Fe8GaGe2 (Immm) by DFT-r2SCAN → magnetization M 1.82 μ_B/atom
MoCrSb4 (Cm) by DFT-r2SCAN → magnetization M 0.00 μ_B/atom